r²SCAN gives the point defect Ag_i in β-platinum dioxide [Pnnm, No. 58] (remark: may include the filling of a band) an Ag binding energy (one added atom) of -5.45 eV.